We ran r²SCAN on BPt<sub>3</sub> (P6<sub>3</sub>22) and found that its B<sub>0</sub> is 249 GPa.
When HfNTa<sub>2</sub> (P4/nmm) is calculated with r²SCAN, the B<sub>0</sub> is 225 GPa.
When V6AuAl (Pm-3) is calculated with r²SCAN, the B<sub>0</sub> is 141 GPa.
We ran r²SCAN+rVV10 on CaGe (Cmcm) and found that its B<sub>0</sub> is 53 GPa.
We ran r²SCAN on KCd4As3 (R-3m) and found that its B<sub>0</sub> is 39 GPa.
We ran r²SCAN on sulvanite Cu3NbSe4 (P-43m) and found that its B<sub>0</sub> is 38 GPa.
We ran r²SCAN+rVV10 on Cu2AlBSe4 (I-4) and found that its B<sub>0</sub> is 86 GPa.
When Al<sub>3</sub>Sr<sub>2</sub>Zn (Cm) is calculated with r²SCAN, the B<sub>0</sub> is 45 GPa.